Pt5In (P-62m), -1.6% biaxial strain in the (0001) plane / HSE06 (remark: without LO-TO splitting) / highest Γ-point phonon frequency: 187 cm-1
GaAlPSb (P-4m2), at 1.5 GPa / r2SCAN / lowest zone-center optical phonon frequency (negative if imaginary): 56.53 cm-1 / Tr(κL)/3 at 300 K: 27.05 W/(m·K) / κ_lat ⊥ c at 300 K: 31.06 W/(m·K) / κL along the c axis at 300 K: 19.04 W/(m·K) / isotropic average of the lattice thermal conductivity tensor at 300 K in the absence of isotopic disorder: 27.88 W/(m·K)